Computed values

the gas-phase dissociative electron attachment e⁻ + MgH(NEt2) → Mg(NEt2)⁻ + H was studied in CCSD(T)//ωB97X-D3(BJ) (remark: not checked against measurements), where its 0 K thermochemical limit for the reaction equals 1.92 eV. The recoil ejection of H from the surface of AlN(10-10) fully terminated with NH2 on the top Al atoms and H on the top N atoms, one per atom (0.93 nm² slab at 0 K, outermost H launched along the outward normal, 1 bond to substrate N) was studied in PBEsol on r2SCAN geometries (remark: not checked against measurements), where its unrelaxed binding energy of H (cost of removal as a neutral atom, all atoms fixed) equals 5.29 eV. Rh growth on Rh(100) by thermal ALD, half-cycle A: Rh(CH2CHCH2)(CO)2, half-cycle B: O3 (doses: 10 Pa for 2 s then 100 Pa for 10 s, with 5 s purges) was studied in a mean-field microkinetic model on RPBE//rev-vdW-DF2 (worse than guessing on published processes) (remark: this model missed its lab check; the model has no sink for the precursor's carbon, so any that stays limits growth; no sign that the precursor is stable; saturation is unsure, as dense layers rebuild the surface; near this end, the outcome rests on a by-product's vapour pressure, which is very unsure), where its maximum deposition temperature within the ALD window, scanned from 50 to 400 °C equals 400 °C. Within HSE06 on r2SCAN geometries, an H that isn't a hydroxyl's at an O vacancy holding one H (charge 0; with one electron trapped on metals) in amorphous gallium-zinc oxide (1:1 Ga:Zn) (remark: not checked against measurements; a learned potential made the glass; such forms are almost never the stable ones; some sites may ionize in a larger cell; some sites aren't minima in HSE06) is found to have an isotropic ¹H hyperfine constant averaged over the 12 sites coordinated by 1 Ga and 1 Zn of 63 MHz and a ¹H Fermi-contact hyperfine coupling, mean of the 9 sites with 2 bonded Zn of 53 MHz. Within r2SCAN, an In atom (neighbours O at 2.02, 2.07, 2.10, 2.20 and 2.30 Å; nearest metal Ga at 3.01 Å; 2.72 Å from the defect) at an O vacancy (charge +2; the missing O was bonded to 3 In and 1 Ga; nearest metals Ga at 2.3 Å, In at 2.3 Å, In at 2.4 Å, In at 2.7 Å and Ga at 2.9 Å) in amorphous indium-gallium oxide (1:2 In:Ga) (remark: such values missed their lab check, which had only other elements; a learned potential made the glass; the sign means little, as η is near 1) is found to have a ¹¹⁵In C_Q of 351 MHz and an electric-field-gradient (EFG) asymmetry η of 0.91. Cleavage through a sheet of Ni on Ru sites in the (0001) plane of Ru (P63/mmc) (3.95 Ni per nm² or 1 per 4 primitive cells of the plane, neutral cell, cut between atomic planes 2.13 Å apart) was studied in RPBE on rescaled r2SCAN geometries (remark: the same calculation in r2SCAN missed its lab check), where its change in relaxed ideal work of fracture per Ni atom (energy at the new surface minus that in the bulk, negative if embrittling) equals -0.54 eV and its relaxed (W_sep − W_sep,pure)/W_sep,pure equals -6.9 %. V_As near the Al2O3/In0.5Ga0.5As(110) interface (0.6 Å into the In0.5Ga0.5As from interface 1, the upper (110) face of In0.5Ga0.5As against Al2O3, at a site bonded to 1 Al + 2 Ga + 1 In) was studied in HSE06 (remark: one site in one model; one charge is only metastable; this method missed its lab check), where its +3/+2 CTL relative to the In0.5Ga0.5As VBM equals -0.06 eV, its energy from the +3/+2 defect transition level up to the In0.5Ga0.5As CBM equals 0.58 eV, its (+3/+2) charge transition level above the VBM of amorphous Al2O3 equals 4.04 eV, its conduction band minimum of amorphous Al2O3 minus the (+3/+2) charge transition level equals 1.40 eV, its +3/+1 CTL relative to the In0.5Ga0.5As VBM equals -0.25 eV and its energy from the +3/+1 defect transition level up to the In0.5Ga0.5As CBM equals 0.77 eV. SiHCl3 on Si-terminated NbSi2(10-12) with 13.7 preadsorbed Si atoms per nm² (supercell area of 1.53 nm²) was studied in RPBE//rev-vdW-DF2 (remark: the same calculation in rev-vdW-DF2 missed its lab check on clean surfaces; the layer has a lower arrangement that the search missed), where its adsorption energy (negative values indicate binding) equals 0.34 eV. Within binary-encounter-Bethe (BEB) theory on G0W0 levels//ωB97X-D3(BJ), gaseous OF2 (name: oxygen difluoride) (remark: not checked against measurements) is found to have an electron ionization (EI) cross-section peak energy of 120 eV. Within r2SCAN+rVV10, a shorted capacitor of wurtzite AlN (0001) between Ru(0001) electrodes (8 cation planes thick, hcp Ru strained to fit the film, abrupt single-domain model, with 1/3 H added for each outermost cation at its top interface, polarized toward the top interface) (remark: the same calculation in HSE06 missed its lab check) is found to have an electron barrier Φ_e at the interface with negative bound polarization charge of 3.00 eV, an electron barrier Φ_e at the interface with positive bound polarization charge of 3.11 eV, a hole barrier height for polarization directed away from the interface of 1.93 eV and a depth of the valence-band maximum below the electrode Fermi level (P toward the interface) of 1.82 eV. The reaction BCl3 → BCl2* + Cl* (dissociative adsorption) on adsorbate-free α-Al2O3(0001) surface (1.37 nm² supercell) was studied in RPBE//r2SCAN+rVV10 (remark: r2SCAN+rVV10 missed its lab check on barriers; the product has a lower form), where its reverse barrier height E_b,rev equals 0.44 eV. ZrO2:Al (monoclinic P21/c, Al = 6.25% of cations, compensating V_O = 1.56% of O sites, adjacent cation planes ⊥ polar-phase b filled sequentially with Al) (Zr30Al2O63 supercell, cell shape and volume relaxed to zero stress) was studied in PBEsol (remark: not checked against measurements), where its energy relative to the polar orthorhombic Pca2_1 phase equals -48.3 meV per formula unit.